First-principles data

Na2SnWO6 (R-3) was studied in r2SCAN, where its mass density equals 6.308 g cm⁻³, its average nearest-neighbour interatomic distance equals 2.015 Å, its a-axis lattice constant equals 5.478 Å, its c-axis lattice parameter equals 13.51 Å and its average Na-site bond length (first coordination sphere) equals 2.475 Å.
Within PBEsol, LiBi2NbO6 (Pm) is found to have a distance from lithium to the closest atom in its first coordination shell of 1.963 Å and a longest center-to-vertex distance in the Li coordination polyhedron of 2.149 Å.
Within PET-OMat-S+D3(BJ) (machine-learned potential), GaAl4PAs4 (R3m) is found to have a compression modulus of 74 GPa.
Mg5ZnO6 (R3) was studied in LDA, where its theoretical smallest direct gap equals 2.942 eV.